Simulation summary

## Y₆BeI₁₂ (Pm, #6)
r2SCAN meta-GGA results
theoretical energy band gap: 0.11 eV

## Zr₃SiO₈ (I4̄2m, #121)
DD-r2SCANH with spin-orbit coupling results
theoretical energy band gap: 6.49 eV

## Tl₂AgGa₃Al₄S₁₂ (P1, #1)
HSE06 hybrid DFT results
theoretical energy band gap: 2.93 eV

## BaCu₂O₄ (Fmmm, #69)
r2SCAN+U results
theoretical energy band gap: 1.22 eV

## Si₂Te₃ (P1, #1)
HSE06 hybrid DFT results
theoretical energy band gap: 2.56 eV
experiment: Si2Te3 (hexagonal, P-31c): band gap = 1.89 eV

## Hf7Sn3O20 (P2/c)
HSE06 hybrid DFT results
theoretical energy band gap: 5.75 eV

## Ta₆B₅S₆ (P31m, #157)
r2SCAN meta-GGA results
theoretical energy band gap: 0.00 eV

## CaSn₂O₄ (Imma, #74)
HSE06 hybrid DFT results
theoretical energy band gap: 2.23 eV

## Ca₂LuS₃ (P3̄m1, #164)
r2SCAN meta-GGA results
theoretical energy band gap: 0.00 eV

## As₂TeO₈ (P4₁, #76)
r2SCAN+rVV10 results
theoretical energy band gap: 2.36 eV

## GdCr2SbO6 (Pc)
r2SCAN meta-GGA results
theoretical energy band gap: 2.14 eV

## Na₃Au₅S₄ (R3̄m, #166)
HSE06 hybrid DFT results
theoretical energy band gap: 3.21 eV

## Li₁₁Nb₁₂O₃₆ (P1, #1)
r2SCAN meta-GGA results
theoretical energy band gap: 1.08 eV

## MgZnGe₂As₄ (C2, #5)
HSE06 hybrid DFT results
theoretical energy band gap: 1.31 eV

## LiBiF4 (I41/a)
r2SCAN meta-GGA results
theoretical energy band gap: 5.40 eV

## Tl2BaSnTe4 (P-421c)
r2SCAN+rVV10 results
theoretical energy band gap: 0.56 eV